formula & symmetry & system & theory & remark & result \\
\hline
rhombohedral ordered LiTa0.5Nb0.5O3 & R3 & -2% [0001] uniaxial strain & DFT (PBEsol) & doubtful & CBM effective mass 1.29 mₑ \\
Ge3C & P-3m1 & - & GFN1-xTB (tight binding) & without LO-TO splitting & ω_max(Γ) 921 cm^-1 \\